DFT results

formula, space group, system, method, remark, ²⁷Al nuclear quadrupole coupling constant (NQCC) [MHz], net unpaired spin inside the atomic Voronoi polyhedron [electrons]
wurtzite AlN, P63mc, "P on Al's site, charge -1, spin 1/2, about Cs symmetry, nucleus: Al with 4 N at 1.87 to 1.90 Å, 6.63 Å from the atom with the most spin, mean of 2 alike", DD-PBE0 on HSE06 geometries, this charge is never the stable one, 2.03, 0.002